{"compound": "In3AlAs4", "space_group": "R-3m", "system": "neutral As vacancy (next to 3 Al and 3 In), 32-atom cell", "method": "r²SCAN", "remark": "doubtful", "density of states within about 0.4 eV of the Fermi level [states/eV per atom]": 0.354}
{"compound": "NbW3CN3", "space_group": "P-6m2", "method": "LDA", "density of states within about 0.4 eV of the Fermi level [states/eV per atom]": 0.349}
{"compound": "Sc4Pd2AuIn", "space_group": "R-3m", "method": "PBEsol", "density of states within about 0.4 eV of the Fermi level [states/eV per atom]": 0.805}
{"compound": "YAu8Al4", "space_group": "C2/m", "system": "neutral hydrogen interstitial defect, 26 atoms per supercell", "method": "LDA", "density of states within about 0.4 eV of the Fermi level [states/eV per atom]": 0.316}
{"compound": "ZrTiCu", "space_group": "P4/nmm", "system": "Hf substituting for Ti, 1 in 8", "method": "r²SCAN", "density of states within about 0.4 eV of the Fermi level [states/eV per atom]": 0.714}
{"compound": "Mg12In3Ga", "space_group": "P4/mmm", "system": "Al substituting for Mg (site 4 of 5), 1 in 48", "method": "MS-B86bl", "density of states within about 0.4 eV of the Fermi level [states/eV per atom]": 0.373}
{"compound": "HfRh4Zn2Si", "space_group": "P4/mmm", "system": "antimony on the silicon site, 1 out of 4", "method": "AM05", "density of states within about 0.4 eV of the Fermi level [states/eV per atom]": 0.289}
{"compound": "Ti4GaC2S", "space_group": "P-6m2", "method": "LDA", "density of states within about 0.4 eV of the Fermi level [states/eV per atom]": 0.354}
{"compound": "AuNi5Se8", "space_group": "F-43m", "system": "neutral nickel monovacancy (4-fold site), 28 atoms per supercell", "method": "HSE06", "density of states within about 0.4 eV of the Fermi level [states/eV per atom]": 0.416}
{"compound": "C15 TmIr2", "method": "r²SCAN", "remark": "doubtful: the cells may be in different spin or electronic states, so their differences needn't come from the stated change", "density of states within about 0.4 eV of the Fermi level [states/eV per atom]": 2.012, "spin polarisation near the Fermi level [%]": -65.89, "largest spin moment on one atom [μB]": 1.605}
{"compound": "CrB-type manganese monoboride", "method": "HSE12s", "remark": "doubtful: it relaxed to a cell whose proportions differ from the given one's by over 8%", "density of states within about 0.4 eV of the Fermi level [states/eV per atom]": 0.212, "spin polarisation near the Fermi level [%]": -20.45, "largest spin moment on one atom [μB]": 4.141}
{"compound": "BaOsO3", "space_group": "Pm-3m", "method": "r²SCAN", "density of states within about 0.4 eV of the Fermi level [states/eV per atom]": 0.342, "spin polarisation near the Fermi level [%]": -27.22, "largest spin moment on one atom [μB]": 1.014}
{"compound": "TaRhNi4", "space_group": "F-43m", "system": "neutral rhodium monovacancy, 24 atoms per supercell", "method": "AM05", "density of states within about 0.4 eV of the Fermi level [states/eV per atom]": 1.145}
{"compound": "MoVS4", "system": "neutral S vacancy (next to 2 Mo and 1 V) in a sheet, 36-atom cell", "method": "N12", "density of states within about 0.4 eV of the Fermi level [states/eV per atom]": 0.463}
{"compound": "Cs4O5At", "space_group": "I4", "system": "fluorine on the oxygen site (site 2 of 2), 1 out of 15", "method": "LDA", "density of states within about 0.4 eV of the Fermi level [states/eV per atom]": 0.233}
{"compound": "Ta2Pb2Se3S", "space_group": "Cm", "method": "PBEsol", "density of states within about 0.4 eV of the Fermi level [states/eV per atom]": 0.371, "energy of mixing from TaPbSe2 and TaPbS2 in the P63/mmc structure [meV/atom]": 2.314}
{"compound": "Ca2Pd6Sn", "space_group": "P-3", "method": "r²SCAN", "density of states within about 0.4 eV of the Fermi level [states/eV per atom]": 0.361}
{"compound": "Y2Pd2In", "space_group": "P4/mbm", "system": "Ni substituting for Pd, 1 in 12", "method": "PBEsol", "density of states within about 0.4 eV of the Fermi level [states/eV per atom]": 0.599}
{"compound": "ZrCr2Al4", "space_group": "I4/mmm", "system": "neutral aluminum-on-chromium antisite, 28 atoms per supercell", "method": "HSEsol", "density of states within about 0.4 eV of the Fermi level [states/eV per atom]": 0.452}
{"compound": "La2Cu3GaGe4", "space_group": "P-4m2", "system": "indium on the germanium site (site 1 of 3), 1 out of 16", "method": "r²SCAN+SOC", "density of states within about 0.4 eV of the Fermi level [states/eV per atom]": 0.255}
{"compound": "Y2PtSi3", "space_group": "P6/mmm", "system": "copper on the platinum site, 1 out of 4", "method": "r²SCAN+rVV10", "density of states within about 0.4 eV of the Fermi level [states/eV per atom]": 0.314}
{"compound": "Ca3YAl8", "space_group": "P3m1", "method": "optB88-vdW", "density of states within about 0.4 eV of the Fermi level [states/eV per atom]": 0.534}
{"compound": "Ba2Au3Zn4Sn", "space_group": "C222", "system": "neutral tin-on-gold antisite (4-fold site), 30 atoms per supercell", "method": "r²SCAN+SOC", "density of states within about 0.4 eV of the Fermi level [states/eV per atom]": 0.434}
{"compound": "Pd2Te3", "space_group": "R-3m", "system": "neutral tellurium monovacancy (6-fold site), 35 atoms per supercell", "method": "HSE12s", "density of states within about 0.4 eV of the Fermi level [states/eV per atom]": 0.473}
{"compound": "Pd2P", "space_group": "P31m", "system": "neutral phosphorus monovacancy (site 2 of 2), 27 atoms per supercell", "method": "HSE06", "density of states within about 0.4 eV of the Fermi level [states/eV per atom]": 0.264}
{"compound": "Ti5V3C4", "space_group": "Cm", "method": "r²SCAN", "density of states within about 0.4 eV of the Fermi level [states/eV per atom]": 0.685}
{"compound": "TiCu2Al", "space_group": "Fm-3m", "system": "Fe substituting for Ti, 1 in 8", "method": "PBEsol", "density of states within about 0.4 eV of the Fermi level [states/eV per atom]": 0.478, "spin polarisation near the Fermi level [%]": -5.83, "net spin moment of the cell [μB]": 4.157, "largest spin moment on one atom [μB]": 2.801}
{"compound": "TaWS2Se2", "space_group": "P3m1", "system": "neutral sulfur-on-tungsten antisite, 24 atoms per supercell", "method": "r²SCAN+rVV10", "density of states within about 0.4 eV of the Fermi level [states/eV per atom]": 0.504}
{"compound": "tantalum(IV) selenide", "space_group": "P-6m2", "system": "platinum on the tantalum site (site 3 of 3), dopant: Pt, 25%", "method": "rVV10", "density of states within about 0.4 eV of the Fermi level [states/eV per atom]": 0.687}
{"compound": "Hf6CN5", "space_group": "Cmmm", "method": "HSE06", "density of states within about 0.4 eV of the Fermi level [states/eV per atom]": 0.226}
{"compound": "Sn5Ge4Si", "space_group": "C2", "system": "aluminum on the tin site (site 4 of 5), 1 out of 15", "method": "LDA", "density of states within about 0.4 eV of the Fermi level [states/eV per atom]": 0.145}
{"compound": "CaMg4Rh", "space_group": "Pmma", "system": "neutral oxygen interstitial defect, 48 atoms per supercell", "method": "HSE06", "density of states within about 0.4 eV of the Fermi level [states/eV per atom]": 0.421}